The Si_Y–O_i complex in cubic yttrium oxide in No. 206 (charge +1, C1 symmetry, local vibrational mode: the 2nd highest of 5, mainly a stretch of O-Si) was studied in RPBE at r2SCAN's lattice (remark: its lab check passed, but had no case like this), where its harmonic frequency ω equals 862 cm^-1.
Cu on Si's site in 3C-SiC in F-43m (charge -1, 2 unpaired electrons) was studied in r²SCAN (remark: rough, as its electronic state depends on the k-points), where its d_NN(Cu–C) equals 1.98 Å and its distance from Cu to each of its 2nd to 4th closest C neighbours equals 2.02 Å.
a shorted capacitor of tetragonal (P4mm) PbTiO3 (001) between Fe(001) electrodes (17 cation planes thick, ending in PbO, bcc Fe strained to fit the film, abrupt single-domain model) was studied in r2SCAN+rVV10 (remark: not checked against measurements; carriers spilled into the film in r2SCAN+rVV10, so barriers and fields reflect a pinned band edge, not the interface), where its E_⊥ in the film (normal to the film plane, negative if opposing P) equals -1.9 MV/cm.
Co diffusion along the Σ13 (510)[001] symmetric tilt grain boundary in fcc Cu was studied in RPBE (remark: the same calculation in r2SCAN missed its lab check), where its segregation energy referenced to the solute's lowest-energy site in bulk Cu (negative values favor segregation) equals 0.08 eV.
The reaction Sn(NH2)* + 3 F* → Sn vacancy + SnF3(NH2)(g) at a top Sn atom (originally bonded to 6 F) on SnF4(001) (1.65 nm² cell) was studied in rev-vdW-DF2//r2SCAN+rVV10 (remark: not checked against measurements), where its energy cost of releasing the etch product from the surface into the gas phase equals 3.58 eV.
A C atom (in C8H24HfN4; bonded to 3 H and N; C-N 1.48 Å; one of 2 alike) of reacted Hf(NMe2)4 (turned into C8H24ClHfN4 (with Cl from the slab, on Ge)) on Cl/Ge(100)-(2×1) (1 ML, one Cl per dimer atom) (coverage 0.78 × 10¹⁴ cm⁻²) was studied in PBEsol ΔSCF on r2SCAN+rVV10 geometries (remark: its lab check passed, but had no case like this; other products may be lower), where its C 1s binding energy (referenced to the vacuum level of the adsorbate-free surface, calibrated to one measured line) equals 290.50 eV.
Within r²SCAN, vacancy-mediated migration of lanthanum in cubic niobium (Nb) in No. 229 (substituting for Nb, as a complex with a vacant Nb site) is found to have a Bader charge on La at the saddle point of 0.34 e, a local magnetic moment on La in the transition state of 0 μ_B, a transition-state relaxation volume of 2.2 Å^3 and a minimum La-Nb distance at the transition state of 2.88 Å.
the reaction Ru(dmpd)2* → Ru(CH3C(CH2)CHC(CH2)CH2)(dmpd)* + H* on Ru(10-15) precovered with 1.2 dmpd per nm² (1.69 nm² cell, dmpd: 2,4-dimethylpentadienyl) was studied in r2SCAN+rVV10//rev-vdW-DF2 (remark: the same calculation in rev-vdW-DF2 missed its lab check on clean surfaces' barriers), where its transition-state level on the energy profile, with the gas-phase reactant as zero equals -3.36 eV.
The reaction Ni(CO)4 → Ni(CO)3* + CO (neutral ligand's displacement) on α-cristobalite SiO2(101) with 4.9 single Si-OH groups per nm² (1.63 nm² slab cell) was studied in transition-state theory on rev-vdW-DF2//r2SCAN+rVV10 (remark: not checked against measurements), where its log10 of the surface reaction rate constant in s⁻¹, starting from the adsorbed state, at 300 °C equals 3.8 and its log10 of the surface reaction rate constant in s⁻¹, starting from the adsorbed state, at 400 °C equals 5.3.
Within PW6B95-D3(BJ)//ωB97X-D3(BJ), the gas-phase reaction Hf(CH3O)(MeCp)2(CH3) + Si(O)(OSiH3)2 → Hf(OSi(OSiH3)2(cyclo[C(CH3)CHCHCHCH]))(CH3O)(MeCp)(CH3) (second reactant: a molecular model of a silanone, which is an Si=O; surface modeled: silica) (remark: not checked against measurements) is found to have an activation enthalpy at 298 K relative to the separated reactants on the singlet surface of 5.9 kJ/mol.
Within LAK on r2SCAN geometries, an O atom (bonded to 2 Ga and 1 Zn; 3.87 Å from the defect) at an O vacancy with one H 4.1 Å away (charge -1; as H on metal; the missing O was bonded to 2 Ga and 1 Zn; the metals nearest to the vacant site are Zn at 1.3 Å, Ga at 1.4 Å, Ga at 2.5 Å, Ga at 3.3 Å and Ga at 3.7 Å) in amorphous GaZnO_x (Ga/Zn = 2/1) (remark: such values missed their lab check; a learned potential made the glass; metals trap two of the electrons; includes a lasting rearrangement of the glass) is found to have an electric quadrupole coupling constant C_Q of the O-17 nucleus of 5.67 MHz.
Within r²SCAN, tin diffusing interstitially in tetragonal TiTaN2 in No. 141 (ordered alloy) is found to have a Bader charge on Sn at the saddle point of -0.08 e, a local magnetic moment on Sn in the transition state of 0 μ_B, a transition-state relaxation volume of 36.4 Å^3, a minimum Sn-N distance at the transition state of 2.23 Å, a minimum Sn-Ti distance at the transition state of 2.40 Å and a minimum Sn-Ta distance at the transition state of 2.55 Å.
the reaction MoH(EtCp)* → MoH* + (EtCp)* on Mo(110) was studied in harmonic transition-state theory on optB88-vdW//rev-vdW-DF2 (remark: the same calculation in rev-vdW-DF2 missed its lab check on barriers; an adsorbate's ring lies on the surface, and has nearly left its metal; the saddle has no imaginary mode on a rigid slab), where its log10 k_fwd (s⁻¹) at 200 °C equals 8.1, its log10 k_fwd (s⁻¹) at 300 °C equals 9.0 and its log10 k_fwd (s⁻¹) at 400 °C equals 9.6.
an unsupported (110) slab of rutile TiO2 (space group P42/mnm) containing 6 cation layers (p(2×1), clean surfaces, 1 Hf on Ti sites per 38 Å², dopants in the top cation layer) was studied in PBEsol on r2SCAN+rVV10 geometries (remark: not checked against measurements), where its solution energy (taking up monoclinic HfO2 and giving off rutile TiO2) equals 0.656 eV per Hf and its doping-induced change in the vacuum level difference (dopant-side surface minus opposite surface) equals 0.20 eV.
Interstitial Li atom at an intrinsic stacking fault (ISF) on (111) in cubic indium antimonide (InSb) in No. 216 (in the q = +1 charge state) was studied in HSE06 on r2SCAN geometries (VASP) (remark: not checked against measurements; uncertain by about 0.005 eV from the potential step across the fault), where its minimum segregation energy over sites in the planar fault, for the side of the polar fault on which the defect has the lower energy, negative if bound to the fault equals 0.094 eV and its minimum segregation energy over sites near the planar fault, for the side of the polar fault on which the defect has the lower energy, negative if bound to the fault equals -0.004 eV.
The Hf_Al–N_O complex in α-alumina in No. 167 (charge +1, spin 1/2, about C1 symmetry, nucleus: O with 3 Al at 1.85 to 2.02 Å and 1 Hf at 1.97 Å, 4.06 Å from the atom with the most spin) was studied in DD-PBE0 on HSE06 geometries, where its a_iso(¹⁷O) equals -4.99 MHz, its uniaxial hyperfine constant b of the oxygen-17 nucleus (A∥ = a + 2b) equals -2.67 MHz, its ¹⁷O quadrupole coupling constant equals 2.20 MHz and its net spin within the atom's Voronoi cell equals 0.013 electrons.